crystal	space group	system	functional	remark	result
rhombohedral AlO₈Sc₃Zn₂	R3̄m	-	SevenNet-0 (machine-learned potential)	-	Hill shear modulus 68.14 GPa; Hill Young's modulus E_H 177.7 GPa; C11 248.2 GPa; C12 109.8 GPa; C13 95.54 GPa; C33 261.0 GPa
double perovskite Ba₂LiO₆Re	Fm3̄m	-	PBE	-	mean atomic volume 13.7 A^3/atom
hexagonal InS	P6̄m2	ε_biax = +1.5% in the (0001) plane	PET-MAD-S 1.6+D3(BJ) (machine-learned potential)	-	wavenumber of the lowest-lying optical phonon at the Brillouin zone centre (negative if imaginary) 23.03 cm⁻¹
tetragonal C₂NbTa	P4/mmm	uniaxial strain ∥ [110]: +0.75%	r2SCAN	-	wavenumber of the lowest-lying optical phonon at the Brillouin zone centre (negative if imaginary) 175.7 cm⁻¹
orthorhombic HfO₄Zr	Pmmn	ε_biax = +0.8% in the (001) plane	PBE	-	energy relative to the unstrained structure 2.231 meV/atom; mean in-plane normal stress in the tension-positive convention 4.273 GPa
cubic GeNi₄O₈Ti	F4̄3m	ε_biax = +2.25% in the (111) plane	r2SCAN	-	magnetization M 0.57 μ_B/atom
tetragonal Ga₂NiRu	P4/mmm	-	SCAN	-	electronic DOS g(E_F) 0.333 states/eV per atom; mean magnitude of the group velocity on the Fermi surface 5.554 10⁵ m/s
Sb2SSeTe	-	sheet, +1.5% biaxial strain in its plane	PBE+D3(BJ)	doubtful	E_vac − E_VBM 4.95 eV